| formula | symmetry | case | theory | remark | result |
|---|---|---|---|---|---|
| PdCu8 | I4/mmm | - | SevenNet-0 (machine-learned potential) | - | formation energy -0.04 eV per atom |
| Pt2Zn4AlSi(11-20) surface | P-6m2, hexagonal | 4.2 Å thick | EV93 | - | work function 4.04 eV |
| TaNbC2 | R3m, rhombohedral | neutral missing Nb atom (v_Nb), 28-atom host supercell | r2SCAN meta-GGA | - | density of states within about 0.4 eV of the Fermi level 0.239 states/eV per atom |
| Rh2Ga2Ge | P-3m1, trigonal | neutral H interstitial (H_i), 30-atom host supercell | HSE06 hybrid DFT | - | density of states within about 0.4 eV of the Fermi level 0.324 states/eV per atom |
| YCoSb2(100) surface | P4/nmm, tetragonal | 8.5 Å thick | r2SCAN meta-GGA | - | density of states within about 0.2 eV of the Fermi level 0.381 states/eV per atom; spin polarisation near the Fermi level 15.67 %; largest spin moment on one atom 1.338 μB |
| TaPd | P4/nmm, tetragonal | Bi atom occupying a Ta lattice site (Bi_Ta), 1 out of 16 | GGA-PBEsol | - | substitution energy 1.23 eV |
| HgPF6Br | P1, triclinic | - | GLLB-SC | doubtful | hole mass (harmonic mean over directions) 6.131 m_e |
| Cu3Au-type MnNi3(311) surface | - | 5.3 Å thick | GGA-PBEsol | - | work function 4.52 eV |